{"formula": "NbW5Mo2", "sg": "C2/m", "case": "neutral vacancy on the tungsten sublattice (next to 2 Nb and 6 W), 24-atom host supercell, chemical potentials taken from the elemental phases", "xc": "r²SCAN", "defect formation energy [eV]": 4.14}
{"formula": "TiPtSi", "sg": "P63mc", "case": "neutral antisite platinum on the silicon sublattice, 36-atom host supercell, chemical potentials taken from the elemental phases", "xc": "HSE", "remark": "doubtful: it includes the strain energy of another functional's geometry", "defect formation energy [eV]": 1.09}
{"formula": "PtNi5Ga2", "sg": "I4/mmm", "case": "neutral vacancy on the nickel sublattice (next to 4 Ga and 8 Ni), 32-atom host supercell, chemical potentials taken from the elemental phases", "xc": "r²SCAN+rVV10", "remark": "doubtful: it includes the strain energy of another functional's geometry", "defect formation energy [eV]": 1.55}
{"formula": "SrPdZnGe2", "sg": "I-4m2", "case": "neutral Sr interstitial, 25-atom cell, from the pure elements", "xc": "HSE", "remark": "doubtful: it includes the strain energy of another functional's geometry", "defect formation energy [eV]": 3.83}
{"formula": "Mo4S5Te3", "sg": "Pm", "case": "neutral sulfur self-interstitial, 24-atom host supercell, chemical potentials taken from the elemental phases", "xc": "HSE06+D3(BJ)", "remark": "doubtful: it includes the strain energy of another functional's geometry", "defect formation energy [eV]": 0.36}
{"formula": "NaBe4As3", "sg": "R-3m", "case": "neutral vacancy on the arsenic sublattice (8-fold site), 32-atom host supercell, chemical potentials taken from the elemental phases", "xc": "HSE", "remark": "doubtful: it includes the strain energy of another functional's geometry", "defect formation energy [eV]": 3.26}
{"formula": "Hg3Zn5S4Se4", "sg": "Pm", "case": "neutral Hg-on-Zn antisite (site 4 of 5), 32-atom cell, from the pure elements", "xc": "SCAN+rVV10", "remark": "doubtful: it includes the strain energy of another functional's geometry", "defect formation energy [eV]": 1.27}
{"formula": "SnGeSi2O8", "sg": "P-4", "case": "neutral vacancy on the oxygen sublattice (next to 1 Si), 24-atom host supercell, chemical potentials taken from the elemental phases", "xc": "DFT-LDA", "remark": "doubtful: it includes the strain energy of another functional's geometry", "defect formation energy [eV]": 3.71}